1. A15 niobium-germanium (Pm-3n): PBE (remark: doubtful: it includes the strain energy of another functional's geometry) E_f -0.26 eV atom⁻¹
2. InBN2 (R3m): PBEsol (remark: doubtful: it includes the strain energy of another functional's geometry) E_f 0.02 eV atom⁻¹
3. C1 Ga2 S1 (R3m): PBE E_f -0.08 eV atom⁻¹
4. Pd1 Pt1 Ti6 (P4/mmm): SevenNet-0 (machine-learned potential) E_f -0.47 eV atom⁻¹